Simulation summary

InScCs2Te4 (Fddd) | r²SCAN+rVV10 | shortest Sc–Te distance: 2.78 angstrom | shortest In–Te distance: 2.80 angstrom | shortest Cs–Te distance: 4.01 angstrom
ordered Ta0.25Nb0.75V2 (P3m1) | r²SCAN | interband imaginary permittivity ε″ at 3 eV: 20 | interband imaginary permittivity ε″ at 5 eV: 14